DFT results

O-deficient, Gd-doped monoclinic Hf₀.₂₅Zr₀.₇₅O₂ (P21/c), 6.25% of cation sites holding Gd and 1.56% of O sites empty for charge neutrality, zero stress, one Zr₂₃Hf₇Gd₂O₆₃ special quasirandom structure (SQS)
functional: r²SCAN+rVV10
effective CN of Gd: 6.8
mean Gd bond length: 2.296 Å
effective CN of Zr: 6.6
mean Zr bond length: 2.138 Å
effective CN of Hf: 6.6
mean Hf bond length: 2.125 Å

antipolar Pbca-HfO₂ with 6.25% of the host cations replaced by gadolinium and 1.56% of the oxygen sites left vacant to compensate, coherent with the (001) plane of the polar phase at +2% biaxial strain, in its own most stable orientation, one SQS supercell (Hf₃₀Gd₂O₆₃)
functional: r²SCAN+rVV10
effective CN of Gd: 6.9
mean Gd bond length: 2.331 Å
effective CN of Hf: 6.6
mean Hf bond length: 2.140 Å
effective CN of O: 3.4
mean O bond length: 2.145 Å

tetragonal (P42/nmc) Hf0.75Zr0.25O2 with Gd on 12.5% of the cation sites and compensating vacancies on 3.12% of the O sites, stress-free, one quasi-random Hf21Zr7Gd4O62 cell
functional: r²SCAN+rVV10
remark: nearer to cubic than to tetragonal
effective CN of Gd: 7.8
mean Gd bond length: 2.351 Å
effective CN of Hf: 6.7
mean Hf bond length: 2.143 Å
effective CN of Zr: 7.1
mean Zr bond length: 2.160 Å